Calculated properties

Formula, Symmetry, System, Method, Vacuum work function [eV], experiment
Mn4Fe3Al2(111) surface, P-1, -, r2SCAN meta-GGA, 4.50, -
L11 NiCu, R-3m, (01-12) surface, r2SCAN meta-GGA, 4.87, -
La3Au4, R-3, (4-3-11) surface, r2SCAN meta-GGA, 3.12, -
TcFe4(012) surface, Fmmm, -, r2SCAN meta-GGA, 4.17, -
NiAs-type manganese antimonide(21-30) surface, -, -, r2SCAN meta-GGA, 4.47, -
Pd5Au2Ga, I4/mmm, (114) surface, r2SCAN meta-GGA, 5.05, -
Co3Ru4(10-17) surface, R-3m, -, r2SCAN meta-GGA, 4.74, -
ZrMoN(001) surface, P4/nmm, -, DFT-LDA, 3.11, -
Ni4Pt5, I4/mmm, (100) surface, r2SCAN meta-GGA, 4.80, -
WMoB(100) surface, Fmmm, -, r2SCAN meta-GGA, 5.01, -
Hf3Ge(001) surface, P42/n, -, r2SCAN+rVV10, 4.28, -
ZrTi2Co3, P4/mmm, (213) surface, r2SCAN meta-GGA, 3.59, -
SrPdSi(100) surface, P213, -, r2SCAN meta-GGA, 3.23, -
CaGa5(11-20) surface, P6/mmm, -, r2SCAN+rVV10, 4.08, -
CaLa4N4(310) surface, I4/m, -, r2SCAN meta-GGA, 2.27, -
Hf6CO(11-22) surface, P-31c, -, r2SCAN meta-GGA, 3.91, -
Fe3GaSi2, P6/mmm, (10-10) surface, r2SCAN meta-GGA, 4.44, -
Y2NiIr3(11-23) surface, R-3m, treated as non-magnetic, r2SCAN meta-GGA, 3.84, -
HfGe(110) surface, Pnma, -, r2SCAN meta-GGA, 3.73, -
LaGa2Al2(110) surface, I4/mmm, -, r2SCAN meta-GGA, 3.80, -
TiWSi, Pnma, (101) surface, r2SCAN meta-GGA, 4.08, -
PdPtTe3(0001) surface, R-3m, -, r2SCAN+rVV10, 4.70, -
SrMg3Ga2(51-2) surface, C2/m, -, r2SCAN meta-GGA, 3.61, -
Ta4Nb4Ru(40-3) surface, C2/m, -, r2SCAN meta-GGA, 4.62, -
BaCu4As2(10-14) surface, R-3m, -, DFT (PBEsol), 3.65, -
ThCr2Ge2C(112) surface, P4/mmm, -, r2SCAN+rVV10, 3.99, -
Nb4WSi3(110) surface, I4/mcm, -, r2SCAN meta-GGA, 4.52, -
Ag5Au4Zn2(100) surface, P2/m, -, r2SCAN meta-GGA, 4.45, -
LiMg2Ag2, I4/mmm, (105) surface, r2SCAN meta-GGA, 3.76, -
TaRu2(112) surface, Pnma, -, r2SCAN meta-GGA, 4.14, -
Ta4ZnB(101) surface, P4/nbm, -, r2SCAN meta-GGA, 4.14, -
tetragonal cerium dicarbide(110) surface, I4/mmm, -, r2SCAN+rVV10, 2.49, CeC2 (I4/mmm): work function 2.49 eV